According to DFT (PBEsol), neutral C_i in Ca2PtNi3 (R-3m) (supercell size: 24 atoms) has an electronic density of states near the Fermi level (within about 0.4 eV) of 0.676 states/eV per atom.
According to DFT (r2SCAN), In7N3P3As (Cm) has an electronic density of states near the Fermi level (within about 0.4 eV) of 0.035 states/eV per atom.
At the DFT (LDA) level, Cu_Ir in IrB (iridium monoboride) (Cmcm) (1 of 16 replaced) shows an electronic density of states near the Fermi level (within about 0.4 eV) of 0.223 states/eV per atom.
At the DFT (r2SCAN) level, Si substituting for Sn in ZrNbSn (I4/mmm) (1 in 10) shows an electronic density of states near the Fermi level (within about 0.4 eV) of 0.560 states/eV per atom.
At the hybrid DFT (HSE06) level, Sn substituting for Ni (site 1 of 2) in CaNi4O8 (R-3m) (1 in 8) (remark: doubtful: the cell isn't fully relaxed) shows an electronic density of states near the Fermi level (within about 0.4 eV) of 0.000 states/eV per atom, a total spin moment per cell of 4 Bohr magnetons and a maximum spin magnetic moment on a single atom of 1.740 Bohr magnetons.
At the SG4 level, TaNbW2Co6Ni6 (Imm2) shows an electronic density of states near the Fermi level (within about 0.4 eV) of 0.711 states/eV per atom.
At the hybrid DFT (HSE06) level, neutral Vac_Cu in NbVCu2Ge4 (P4mm) (supercell size: 32 atoms) shows an electronic density of states near the Fermi level (within about 0.4 eV) of 0.214 states/eV per atom.
According to SG4, Hf2NiAl3 (R-3m) has an electronic density of states near the Fermi level (within about 0.4 eV) of 0.799 states/eV per atom.